{"compound": "a free-standing (011) film of 12 cation layers cut from polar orthorhombic (Pca21) Hf0.5Zr0.5O2", "system": "polar axis c, Hf and Zr in alternate planes, 1×2 cell, with 1 × (O²⁻ added on the positive face and O²⁻ taken off on the negative face) per 75 Å² cell", "method": "r2SCAN+rVV10", "remark": "not checked against measurements", "effective coordination number in cation layer 1, counted from the positively polarized surface": 5.2, "effective coordination number in cation layer 2, counted from the positively polarized surface": 6.7, "effective coordination number in cation layer 3, counted from the positively polarized surface": 6.9, "effective coordination number in cation layer 4, counted from the positively polarized surface": 6.8, "effective coordination number in cation layer 5, counted from the positively polarized surface": 6.8, "effective coordination number in cation layer 6, counted from the positively polarized surface": 6.8}